gas-phase RhH(PF₃)₂⁺ production via e⁻ + RhH(PF₃)₃ → RhH(PF₃)₂⁺ + PF₃ + 2e⁻; r2SCAN-D4//ωB97X-D3(BJ) (remark: not checked against measurements); thermochemical onset at 0 K: 9.87 eV
interstitial H in amorphous In-Ga-Zn oxide (In:Ga:Zn = 2:1:3), charge -1, with H bonded to In at 1.92 Å, In at 1.96 Å, and 2.67 Å from the nearest O; r2SCAN (remark: a learned potential made the glass; this method's wavenumbers just missed their lab check); wavenumber of the stiffest harmonic H mode: 1456 1/cm; net charge on H by Bader partitioning: -0.48 e
amorphous indium zinc oxide (In:Zn = 1:3 in atomic ratio) with interstitial oxygen, at a site where it rests at charge 0 as a peroxide ion, with O bonded to Zn at 1.94 Å, Zn at 2.08 Å, Zn at 2.15 Å, and O bonded to Zn at 1.99 Å, Zn at 2.14 Å, Zn at 2.29 Å, Fermi level at the conduction band minimum, against ½O2; DD-PBE0 (remark: a learned potential made the glass; not checked against measurements, and a related check on crystals missed; one site in one model); E_f (q = 0): 0.80 eV
CH₃Cl* on Co(0001); optB88-vdW//rev-vdW-DF2 (remark: the same calculation in rev-vdW-DF2 missed its lab check); adsorbate binding energy (negative = attractive): -0.51 eV; formation energy E_f with respect to gaseous CH₄, HCl and H₂: 0.32 eV
gas-phase reaction TaI5 + NH3 → TaI4(NH2) + HI; transition-state theory on CCSD(T)//ωB97M-V (remark: not checked against measurements; the barrier from the reactants' complex may be much higher); log10 of the reaction frequency per molecule (s⁻¹) in 100 Pa of co-reactant at 200 °C: -1.4; log10 of the reaction frequency per molecule (s⁻¹) in 100 Pa of co-reactant at 300 °C: -0.7; log10 of the reaction frequency per molecule (s⁻¹) in 100 Pa of co-reactant at 400 °C: -0.2
the gas-phase dissociative ionization e⁻ + Sc(NH2)3 → Sc(NH2)2⁺ + NH2 + 2 e⁻; CCSD(T)//ωB97X-D3(BJ) (remark: not checked against measurements); thermochemical onset at 0 K: 10.30 eV
Nb(O)H₂⁻(g) → Nb(O)H⁻(g) + H(g); ωB97M-V//ωB97X-D3(BJ) (remark: not checked against measurements; a ground state's spin is unsure); dissociation energy at 0 K: 3.37 eV
reaction Mo(cyclo[CCHCHCHCH])(Cp)* → Mo(Cp)* + cyclo[CCHCHCHCH]* on Mo(321); rev-vdW-DF2 (remark: this method missed its lab check); energy barrier for the surface reaction from the adsorbed initial state: 0.37 eV